r2SCAN+rVV10 predicts that monoclinic Na2In2Te3Se (C2) has an In 5s PDOS per atom integrated over occupied states of 1.1, a VBM-referenced center of mass of the occupied In 5s partial DOS of -5.66 eV, an In 5p PDOS per atom integrated over occupied states of 1.7, a Te 5s PDOS per atom integrated over occupied states of 1.7, a VBM-referenced center of mass of the occupied Te 5s partial DOS of -10.20 eV and a Te 5p PDOS per atom integrated over occupied states of 4.6. r2SCAN+rVV10 gives orthorhombic HgZnSe2 (Pmn21) a Hg 5d PDOS per atom integrated over occupied states of 10, a VBM-referenced center of mass of the occupied Hg 5d partial DOS of -6.71 eV, a Zn 3d PDOS per atom integrated over occupied states of 10, a VBM-referenced center of mass of the occupied Zn 3d partial DOS of -6.86 eV, a Se 4p PDOS per atom integrated over occupied states of 5.1 and a VBM-referenced center of mass of the occupied Se 4p partial DOS of -2.76 eV. DFT (r2SCAN) gives SmCuSb2 (P4/nmm) a Sb 5p PDOS per atom integrated over occupied states of 3.6 and an E_F-referenced center of mass of the occupied Sb 5p partial DOS of -3.10 eV. DFT (r2SCAN) predicts that orthorhombic Y4GaCTe (Cmcm) has an Y 4d PDOS per atom integrated over occupied states of 2.0, a Ga 4s PDOS per atom integrated over occupied states of 1.2, an E_F-referenced center of mass of the occupied Ga 4s partial DOS of -6.20 eV, a Ga 4p PDOS per atom integrated over occupied states of 2.7, an E_F-referenced center of mass of the occupied Ga 4p partial DOS of -1.48 eV and a C 2p PDOS per atom integrated over occupied states of 3.3. DFT (r2SCAN) gives triclinic Pd13In2 (P-1) a Pd 4d PDOS per atom integrated over occupied states of 9.3, an E_F-referenced center of mass of the occupied Pd 4d partial DOS of -2.41 eV, an In 5s PDOS per atom integrated over occupied states of 1.0, an E_F-referenced center of mass of the occupied In 5s partial DOS of -6.46 eV, an In 5p PDOS per atom integrated over occupied states of 1.9 and an E_F-referenced center of mass of the occupied In 5p partial DOS of -3.67 eV. DFT (r2SCAN) gives monoclinic Sn(SO3)2 (P21/c) an O 2p PDOS per atom integrated over occupied states of 4.9 and a VBM-referenced center of mass of the occupied O 2p partial DOS of -3.72 eV. DFT (r2SCAN) predicts that rhombohedral Sr2O(CN2) (R-3m) has a C 2p PDOS per atom integrated over occupied states of 1.9, a VBM-referenced center of mass of the occupied C 2p partial DOS of -4.33 eV, an O 2p PDOS per atom integrated over occupied states of 5.4, a VBM-referenced center of mass of the occupied O 2p partial DOS of -1.11 eV, a N 2p PDOS per atom integrated over occupied states of 4.1 and a VBM-referenced center of mass of the occupied N 2p partial DOS of -2.66 eV. r2SCAN+rVV10 gives orthorhombic CsHgScTe3 (Cmcm) a Cs 5p PDOS per atom integrated over occupied states of 6.0, a VBM-referenced center of mass of the occupied Cs 5p partial DOS of -9.05 eV, a Hg 5d PDOS per atom integrated over occupied states of 9.9, a VBM-referenced center of mass of the occupied Hg 5d partial DOS of -7.38 eV, a Sc 3d PDOS per atom integrated over occupied states of 1.6 and a VBM-referenced center of mass of the occupied Sc 3d partial DOS of -2.33 eV. DFT (r2SCAN) gives tetragonal MgCdO2 (I-42d) a Cd 4d PDOS per atom integrated over occupied states of 10, a VBM-referenced center of mass of the occupied Cd 4d partial DOS of -6.21 eV, an O 2p PDOS per atom integrated over occupied states of 5.4 and a VBM-referenced center of mass of the occupied O 2p partial DOS of -1.52 eV. DFT (r2SCAN) gives orthorhombic Er2B2O5Cl2 (Pbam) an Er 5d PDOS per atom integrated over occupied states of 1.2, a VBM-referenced center of mass of the occupied Er 5d partial DOS of -2.49 eV, a B 2p PDOS per atom integrated over occupied states of 1.0, a VBM-referenced center of mass of the occupied B 2p partial DOS of -4.26 eV, an O 2p PDOS per atom integrated over occupied states of 4.9 and a VBM-referenced center of mass of the occupied O 2p partial DOS of -2.69 eV. DFT (r2SCAN) predicts that CoRhTe6 (R-3) has a Te 5p PDOS per atom integrated over occupied states of 4.1 and an E_F-referenced center of mass of the occupied Te 5p partial DOS of -3.40 eV. DFT (r2SCAN) predicts that monoclinic Ti3Ni2Pd2As4 (Pm) has an As 4s PDOS per atom integrated over occupied states of 1.6, an E_F-referenced center of mass of the occupied As 4s partial DOS of -12.19 eV, an As 4p PDOS per atom integrated over occupied states of 3.8 and an E_F-referenced center of mass of the occupied As 4p partial DOS of -4.36 eV. DFT (r2SCAN) gives monoclinic MnFe3As4 (Pm) an As 4p PDOS per atom integrated over occupied states of 3.7 and an E_F-referenced center of mass of the occupied As 4p partial DOS of -4.21 eV. r2SCAN+U gives orthorhombic K4Cu3MgF12 (Cmmm) a K 3p PDOS per atom integrated over occupied states of 6.0, a VBM-referenced center of mass of the occupied K 3p partial DOS of -11.06 eV, a Cu 3d PDOS per atom integrated over occupied states of 9.1, a VBM-referenced center of mass of the occupied Cu 3d partial DOS of -3.54 eV, a F 2p PDOS per atom integrated over occupied states of 5.8 and a VBM-referenced center of mass of the occupied F 2p partial DOS of -3.08 eV. r2SCAN+rVV10 predicts that Rb2BaSn2Te4 (C2/m) has a Sn 5p PDOS per atom integrated over occupied states of 2.2, a Te 5s PDOS per atom integrated over occupied states of 1.8, a VBM-referenced center of mass of the occupied Te 5s partial DOS of -10.59 eV, a Te 5p PDOS per atom integrated over occupied states of 4.8 and a VBM-referenced center of mass of the occupied Te 5p partial DOS of -1.92 eV. r2SCAN+rVV10 gives rhombohedral BaSrAsBr (R3m) a Ba 5p PDOS per atom integrated over occupied states of 6.0, a VBM-referenced center of mass of the occupied Ba 5p partial DOS of -12.88 eV, an As 4s PDOS per atom integrated over occupied states of 1.8, a VBM-referenced center of mass of the occupied As 4s partial DOS of -8.44 eV, an As 4p PDOS per atom integrated over occupied states of 5.0 and a VBM-referenced center of mass of the occupied As 4p partial DOS of -0.45 eV. DFT (r2SCAN) gives rhombohedral WGa12Al6 (R-3) an Al 3p PDOS per atom integrated over occupied states of 2.0 and an E_F-referenced center of mass of the occupied Al 3p partial DOS of -4.41 eV. r2SCAN+rVV10 gives triclinic C18H26Cl2N2 (P-1) a Cl 3p PDOS per atom integrated over occupied states of 5.7 and a VBM-referenced center of mass of the occupied Cl 3p partial DOS of -0.32 eV. DFT (r2SCAN) gives orthorhombic Rh5Si2B (Pbam) a Rh 4d PDOS per atom integrated over occupied states of 8.3, an E_F-referenced center of mass of the occupied Rh 4d partial DOS of -3.12 eV, a Si 3p PDOS per atom integrated over occupied states of 2.5, an E_F-referenced center of mass of the occupied Si 3p partial DOS of -5.00 eV, a B 2p PDOS per atom integrated over occupied states of 2.3 and an E_F-referenced center of mass of the occupied B 2p partial DOS of -4.54 eV. DFT (r2SCAN) gives orthorhombic ScFe5Ga7 (Imm2) a Sc 3d PDOS per atom integrated over occupied states of 1.9, an E_F-referenced center of mass of the occupied Sc 3d partial DOS of -2.09 eV, a Fe 3d PDOS per atom integrated over occupied states of 6.8, an E_F-referenced center of mass of the occupied Fe 3d partial DOS of -2.59 eV, a Ga 4s PDOS per atom integrated over occupied states of 1.1 and an E_F-referenced center of mass of the occupied Ga 4s partial DOS of -6.93 eV. r2SCAN+rVV10 gives triclinic C18H24Au2Cl2N8P2 (P-1) a N 2p PDOS per atom integrated over occupied states of 3.3, a VBM-referenced center of mass of the occupied N 2p partial DOS of -4.18 eV, a H 1s PDOS per atom integrated over occupied states of 0.7, a VBM-referenced center of mass of the occupied H 1s partial DOS of -5.67 eV, a Cl 3p PDOS per atom integrated over occupied states of 5.6 and a VBM-referenced center of mass of the occupied Cl 3p partial DOS of -2.05 eV. DFT (r2SCAN) gives tetragonal Sc2Pd2In (P4/mbm) an In 5p PDOS per atom integrated over occupied states of 2.5 and an E_F-referenced center of mass of the occupied In 5p partial DOS of -2.49 eV. DFT (r2SCAN) predicts that hexagonal Hf3Ti2As3 (P63/mcm) has an As 4p PDOS per atom integrated over occupied states of 3.7 and an E_F-referenced center of mass of the occupied As 4p partial DOS of -4.75 eV. DFT (r2SCAN) predicts that rhombohedral BaY3(BO3)4 (R32) has a Ba 5p PDOS per atom integrated over occupied states of 5.9, an E_F-referenced center of mass of the occupied Ba 5p partial DOS of -10.20 eV, an Y 4d PDOS per atom integrated over occupied states of 1.1, an E_F-referenced center of mass of the occupied Y 4d partial DOS of -3.10 eV, a B 2p PDOS per atom integrated over occupied states of 1.0 and an E_F-referenced center of mass of the occupied B 2p partial DOS of -4.12 eV. DFT (r2SCAN) predicts that monoclinic La3BCCl3 (P21/m) has a C 2p PDOS per atom integrated over occupied states of 3.1, an E_F-referenced center of mass of the occupied C 2p partial DOS of -2.84 eV, a Cl 3p PDOS per atom integrated over occupied states of 5.4 and an E_F-referenced center of mass of the occupied Cl 3p partial DOS of -5.94 eV. DFT (r2SCAN) gives trigonal TlPdTeO6 (P-31c) a Tl 6s PDOS per atom integrated over occupied states of 1.1, an E_F-referenced center of mass of the occupied Tl 6s partial DOS of -5.29 eV, a Tl 6p PDOS per atom integrated over occupied states of 0.7, an E_F-referenced center of mass of the occupied Tl 6p partial DOS of -5.18 eV, a Pd 4d PDOS per atom integrated over occupied states of 8.0 and an E_F-referenced center of mass of the occupied Pd 4d partial DOS of -4.69 eV. DFT (r2SCAN) predicts that Cs2CrH5 (P4/mmm) has a Cs 5p PDOS per atom integrated over occupied states of 6.0, a VBM-referenced center of mass of the occupied Cs 5p partial DOS of -7.59 eV, a Cr 3d PDOS per atom integrated over occupied states of 4.7, a VBM-referenced center of mass of the occupied Cr 3d partial DOS of -0.63 eV, a H 1s PDOS per atom integrated over occupied states of 1.4 and a VBM-referenced center of mass of the occupied H 1s partial DOS of -1.35 eV. r2SCAN+rVV10 gives K2TlInI4 (P2/m) a K 3p PDOS per atom integrated over occupied states of 6.0, a VBM-referenced center of mass of the occupied K 3p partial DOS of -13.33 eV, a Tl 6s PDOS per atom integrated over occupied states of 2.0, a VBM-referenced center of mass of the occupied Tl 6s partial DOS of -4.20 eV, a Tl 6p PDOS per atom integrated over occupied states of 0.9 and an In 5s PDOS per atom integrated over occupied states of 2.0. r2SCAN+U gives melilite-type Ba2MnSi2O7 an O 2p PDOS per atom integrated over occupied states of 5.3 and a VBM-referenced center of mass of the occupied O 2p partial DOS of -3.34 eV. r2SCAN+U gives monoclinic BaCo2Sn4O11 (C2/c) a Ba 5p PDOS per atom integrated over occupied states of 5.9, a VBM-referenced center of mass of the occupied Ba 5p partial DOS of -11.33 eV, a Co 3d PDOS per atom integrated over occupied states of 7.2, a VBM-referenced center of mass of the occupied Co 3d partial DOS of -2.39 eV, a Sn 5s PDOS per atom integrated over occupied states of 0.6 and a VBM-referenced center of mass of the occupied Sn 5s partial DOS of -7.18 eV. DFT (r2SCAN) predicts that monoclinic SrAgCrSe3 (P21/m) has an Ag 4d PDOS per atom integrated over occupied states of 9.8, a VBM-referenced center of mass of the occupied Ag 4d partial DOS of -4.39 eV, a Cr 3d PDOS per atom integrated over occupied states of 4.7, a VBM-referenced center of mass of the occupied Cr 3d partial DOS of -2.62 eV, a Se 4p PDOS per atom integrated over occupied states of 4.9 and a VBM-referenced center of mass of the occupied Se 4p partial DOS of -3.02 eV. r2SCAN+rVV10 gives monoclinic Tl3IrF7 (Cm) a Tl 6s PDOS per atom integrated over occupied states of 1.8, a VBM-referenced center of mass of the occupied Tl 6s partial DOS of -3.15 eV, a Tl 6p PDOS per atom integrated over occupied states of 0.5, a VBM-referenced center of mass of the occupied Tl 6p partial DOS of -3.89 eV, an Ir 5d PDOS per atom integrated over occupied states of 6.5 and a VBM-referenced center of mass of the occupied Ir 5d partial DOS of -3.38 eV.